DFT results

We ran transition-state theory on HSE06-D3(BJ)//r2SCAN+rVV10 on (cyclopentadienyl)tris(dimethylamido)hafnium adsorbed on a full inhibitor layer of methanethiol (bound by MeSH + OH* → CH3S* + H2O; 3.3 per nm²), less one molecule per cell, on amorphous HfO2 surface with an OH density of 6.7 nm⁻² (A = 1.19 nm² per cell) (remark: not checked against measurements; one patch of a glass that a learned potential made; with estimated vibrations) and found that its Arrhenius parameter Ea of molecular desorption at 250 °C is 1.39 eV, its log10 k_des (k_des in s⁻¹) for desorption of the intact molecule at 150 °C is 2.5, its log10 k_des (k_des in s⁻¹) for desorption of the intact molecule at 250 °C is 5.7 and its log10 k_des (k_des in s⁻¹) for desorption of the intact molecule at 350 °C is 7.9.
We ran transition-state theory on rev-vdW-DF2//r2SCAN+rVV10 on HfCl4 adsorbed on a full inhibitor layer of 1,2,4-triazole (bound by triazole + NH2* → C2H2N3* + NH3; 3.4 per nm²) on amorphous Si3N4 film surface with NH2 and NH site densities of 4.3 and 4.3 nm⁻², respectively (A = 1.16 nm² per cell) (remark: not checked against measurements; one patch of a glass that a learned potential made; the slab has a lower form; with estimated vibrations) and found that its Arrhenius parameter Ea of molecular desorption at 250 °C is 1.34 eV, its log10 k_des (k_des in s⁻¹) for desorption of the intact molecule at 150 °C is 2.1, its log10 k_des (k_des in s⁻¹) for desorption of the intact molecule at 250 °C is 5.2 and its log10 k_des (k_des in s⁻¹) for desorption of the intact molecule at 350 °C is 7.2.
We ran transition-state theory on r2SCAN+rVV10 on tetrakis(dimethylamido)titanium adsorbed on methylated a-SiO2 slab modeling SiOCH, bearing 2.8 Si-CH3 groups and 1.4 OH groups per nm² (A = 1.45 nm² per cell) (remark: not checked against measurements; one patch of a glass that a learned potential made; the slab may have a lower form) and found that its Arrhenius parameter Ea of molecular desorption at 250 °C is 0.87 eV, its log10 A (s⁻¹), molecular desorption, 250 °C is 19.4, its log10 k_des (k_des in s⁻¹) for desorption of the intact molecule at 150 °C is 9.0, its log10 k_des (k_des in s⁻¹) for desorption of the intact molecule at 250 °C is 11.0 and its log10 k_des (k_des in s⁻¹) for desorption of the intact molecule at 350 °C is 12.3.
When MoO2Cl2 adsorbed on a full inhibitor layer of 1,3-diisopropylimidazol-2-ylidene (bound by IiPr → IiPr*; 0.9 per nm²) on amorphous Al2O3 surface with an OH density of 7.2 nm⁻² (A = 1.11 nm² per cell) is calculated with transition-state theory on r2SCAN+rVV10 (remark: not checked against measurements; one patch of a glass that a learned potential made; the slab has a lower form; with estimated vibrations), the Arrhenius parameter Ea of molecular desorption at 400 °C is 1.75 eV, the log10 A (s⁻¹), molecular desorption, 400 °C is 17.4, the log10 k_des (k_des in s⁻¹) for desorption of the intact molecule at 250 °C is 0.5, the log10 k_des (k_des in s⁻¹) for desorption of the intact molecule at 400 °C is 4.3 and the log10 k_des (k_des in s⁻¹) for desorption of the intact molecule at 550 °C is 6.7.
When (cyclopentadienyl)tris(dimethylamido)hafnium adsorbed on a full inhibitor layer of iodoethane (bound by EtI → C2H4* + I* + ½ H2; 2.7 per nm²), less one molecule per cell, on bare W(110) (1.48 nm² cell) is calculated with transition-state theory on rev-vdW-DF2//r2SCAN+rVV10 (remark: not checked against measurements; the inhibitors move aside, over an unknown barrier; the reference layer relaxed to a lower form; with estimated vibrations), the Arrhenius parameter Ea of molecular desorption at 250 °C is 1.18 eV, the log10 k_des (k_des in s⁻¹) for desorption of the intact molecule at 150 °C is 10.0 and the log10 k_des (k_des in s⁻¹) for desorption of the intact molecule at 250 °C is 12.7.
When bis(tert-butylimido)bis(dimethylamido)molybdenum adsorbed on bare Ru(0001) (1.57 nm² cell) is calculated with transition-state theory on rev-vdW-DF2//r2SCAN+rVV10 (remark: this method missed its lab check on desorption), the Arrhenius parameter Ea of molecular desorption at 250 °C is 3.40 eV, the log10 k_des (k_des in s⁻¹) for desorption of the intact molecule at 150 °C is -16.6, the log10 k_des (k_des in s⁻¹) for desorption of the intact molecule at 250 °C is -8.8, the log10 k_des (k_des in s⁻¹) for desorption of the intact molecule at 350 °C is -3.6 and the log10 k_des (k_des in s⁻¹) for desorption of the intact molecule at 450 °C is 0.1.
We ran transition-state theory on rev-vdW-DF2//r2SCAN+rVV10 on MoCl5 adsorbed on a full inhibitor layer of acetylacetone (enol) (bound by Hacac → C5H7O2* + ½ H2; 2.7 per nm²) on bare Co(0001) slab (A = 1.47 nm² per cell) (remark: not checked against measurements; each molecule is taken to wait as the bound ion; the adsorbed precursor is ionized, so this holds only at about one per cell; the inhibitors move aside, over an unknown barrier; with estimated vibrations) and found that its Arrhenius parameter Ea of molecular desorption at 400 °C is 1.03 eV, its log10 k_des (k_des in s⁻¹) for desorption of the intact molecule at 250 °C is 6.9, its log10 k_des (k_des in s⁻¹) for desorption of the intact molecule at 400 °C is 9.1 and its log10 k_des (k_des in s⁻¹) for desorption of the intact molecule at 550 °C is 10.5.
We ran transition-state theory on optB88-vdW//r2SCAN+rVV10 on WF6 adsorbed on a full inhibitor layer of acetic acid (bound by AcOH → C2H3O2* + ½ H2; 5.6 per nm²), less one molecule per cell, on bare TiN(100) (1.78 nm² cell) (remark: not checked against measurements; with estimated vibrations) and found that its Arrhenius parameter Ea of molecular desorption at 400 °C is 2.21 eV, its log10 k_des (k_des in s⁻¹) for desorption of the intact molecule at 250 °C is -3.5, its log10 k_des (k_des in s⁻¹) for desorption of the intact molecule at 400 °C is 1.3 and its log10 k_des (k_des in s⁻¹) for desorption of the intact molecule at 550 °C is 4.3.
When tetrakis(dimethylamido)molybdenum adsorbed on amorphous Ta2O5 surface with an OH density of 4.7 nm⁻² (A = 1.27 nm² per cell) is calculated with transition-state theory on ωB97M-V//r2SCAN+rVV10 (remark: not checked against measurements; one patch of a glass that a learned potential made; the slab has a lower form), the Arrhenius parameter Ea of molecular desorption at 250 °C is 1.51 eV, the log10 k_des (k_des in s⁻¹) for desorption of the intact molecule at 150 °C is 6.6, the log10 k_des (k_des in s⁻¹) for desorption of the intact molecule at 250 °C is 10.0 and the log10 k_des (k_des in s⁻¹) for desorption of the intact molecule at 350 °C is 12.3.
When tetrakis(dimethylamido)zirconium adsorbed on a full inhibitor layer of bis(dimethylamino)dimethylsilane (bound by SiMe2(NMe2)2 + H* → SiC4H12N* + C2H7N; 2.3 per nm²), less one molecule per cell, on hydroxylated (-111) surface of monoclinic ZrO2, with 4.5 bridging OH groups per nm² (A = 1.33 nm² per cell) is calculated with transition-state theory on HSE06-D3(BJ)//r2SCAN+rVV10 (remark: not checked against measurements; with estimated vibrations), the Arrhenius parameter Ea of molecular desorption at 250 °C is 2.09 eV, the log10 k_des (k_des in s⁻¹) for desorption of the intact molecule at 150 °C is 0.3, the log10 k_des (k_des in s⁻¹) for desorption of the intact molecule at 250 °C is 5.1 and the log10 k_des (k_des in s⁻¹) for desorption of the intact molecule at 350 °C is 8.3.
When MoCl5 adsorbed on a full inhibitor layer of methanethiol (bound by MeSH → CH3S* + ½ H2; 7.8 per nm²) on bare Mo(110) (1.54 nm² cell) is calculated with transition-state theory on r2SCAN+rVV10 (remark: not checked against measurements; each molecule is taken to wait as the bound ion; the adsorbed precursor is ionized, so this holds only at about one per cell; with estimated vibrations), the Arrhenius parameter Ea of molecular desorption at 400 °C is 2.47 eV, the log10 A (s⁻¹), molecular desorption, 400 °C is 16.8, the log10 k_des (k_des in s⁻¹) for desorption of the intact molecule at 250 °C is -7.0, the log10 k_des (k_des in s⁻¹) for desorption of the intact molecule at 400 °C is -1.7 and the log10 k_des (k_des in s⁻¹) for desorption of the intact molecule at 550 °C is 1.7.
When H2 adsorbed on a full inhibitor layer of acetylacetone (enol) (bound by Hacac + OH* → C5H7O2* + H2O; 2.0 per nm²) on amorphous TiO2 with 4.1 OH per nm² (1.46 nm² cell) is calculated with transition-state theory on r2SCAN+rVV10 (remark: this method missed its lab check on layers' densities and losses; one patch of a glass that a learned potential made), the Arrhenius parameter Ea of molecular desorption at 250 °C is 0.04 eV, the log10 A (s⁻¹), molecular desorption, 250 °C is 13.3, the log10 k_des (k_des in s⁻¹) for desorption of the intact molecule at 150 °C is 12.9, the log10 k_des (k_des in s⁻¹) for desorption of the intact molecule at 250 °C is 13.0, the log10 k_des (k_des in s⁻¹) for desorption of the intact molecule at 350 °C is 13.0 and the log10 k_des (k_des in s⁻¹) for desorption of the intact molecule at 450 °C is 13.1.
We ran transition-state theory on r2SCAN+rVV10 on MoCl5 adsorbed on a full inhibitor layer of pyridine (bound by pyridine → C5H4N* + H*; 3.8 per nm²) on clean C54-TiSi2(001) (A = 1.57 nm² per cell) (remark: not checked against measurements; the slab has a lower form; with estimated vibrations) and found that its Arrhenius parameter Ea of molecular desorption at 400 °C is 2.80 eV, its log10 A (s⁻¹), molecular desorption, 400 °C is 19.4, its log10 k_des (k_des in s⁻¹) for desorption of the intact molecule at 250 °C is -7.7, its log10 k_des (k_des in s⁻¹) for desorption of the intact molecule at 400 °C is -1.6 and its log10 k_des (k_des in s⁻¹) for desorption of the intact molecule at 550 °C is 2.2.
We ran transition-state theory on r2SCAN+rVV10 on butanethiol adsorbed on bare Cu(110) slab (A = 1.08 nm² per cell) and found that its Arrhenius parameter Ea of molecular desorption at 250 °C is 1.31 eV, its log10 A (s⁻¹), molecular desorption, 250 °C is 17.4, its log10 k_des (k_des in s⁻¹) for desorption of the intact molecule at 150 °C is 1.8, its log10 k_des (k_des in s⁻¹) for desorption of the intact molecule at 250 °C is 4.8, its log10 k_des (k_des in s⁻¹) for desorption of the intact molecule at 350 °C is 6.8 and its log10 k_des (k_des in s⁻¹) for desorption of the intact molecule at 450 °C is 8.2.